* TiNi5Cu2 intermetallic in I4/mmm: LDA computed bandgap 0.0 eV
* As2La2O2TiZn in P-4m2, +0.75% uniaxial strain along [100]: HSE06 computed bandgap 0.0 eV
* cadmium titanium nitride CdTiN2 in Pna21: B3PW91 computed bandgap 3.5 eV
* scandium zinc cadmium silicide Sc6Zn4CdSi in Cmmm: vdW-DF-cx computed bandgap 0.0 eV
* indium iron gallium fluoride InFeGaF6 in C2: HSE06 (remark: doubtful: the k-points may have missed a band edge, or a crossing of bands) computed bandgap 3.7 eV
* potassium magnesium fluoride K3Mg2F7 in I4/mmm: LDA computed bandgap 6.5 eV
* MoVS3Se in Pm, on the lattice of HfVS3Se: HSE06 computed bandgap 0.0 eV
* Cs3RbSe2 in Fmmm: HISS+SOC computed bandgap 2.8 eV
* PS4Sc in P-1, -1.5% biaxial strain in the (001) plane: rev-vdW-DF2 computed bandgap 1.6 eV
* Li3RhO4 in I4/mmm: AM05 computed bandgap 0.0 eV
* indium iodide InI3, 2D sheet: HSE06 computed bandgap 2.9 eV
* C6H22Br4N2Sn in P-1, at 3 GPa: RS-DDH computed bandgap 6.5 eV
* Rb3TaSe3Te in Cmc21: LDA computed bandgap 1.8 eV
* Ti2Ni4CdGa intermetallic in P4/mmm: LDA computed bandgap 0.0 eV
* Pt3PdIn2 intermetallic in P4/mmm: MN12-SX computed bandgap 0.0 eV
* Cu2CdSnS2Se2 in Fmm2: HSE06 computed bandgap 1.0 eV
* Ru8Si in I4/mmm: HSE06 computed bandgap 0.0 eV
* AsTeU in I4/mmm: N12-SX computed bandgap 0.0 eV [experiment: band gap 0 eV (UGeTe type, metallic, no gap)]
* indium gallium arsenide InGa6As7 in R3m: vdW-DF-C09 (remark: doubtful: the gap is so narrow that the bands may be crossed or inverted) computed bandgap 0.0 eV
* Cd3PbS2Te2 in R3m, on the lattice of Cd3HgS2Te2: PBEsol computed bandgap 0.6 eV
* C2CaGeO6 in R-3, on the lattice of CaSnC2O6: PBE0-1/3 computed bandgap 6.5 eV
* Bi2Ge2S5 in P-3m1, -1.2% biaxial strain in the (0001) plane: r²SCANh computed bandgap 1.1 eV
* lanthanum molybdenum oxide LaMoO4 in I41/amd, on the lattice of GdMoO4: PBEsol+U computed bandgap 0.0 eV
* AsAuTe in C2/c: HISS computed bandgap 1.2 eV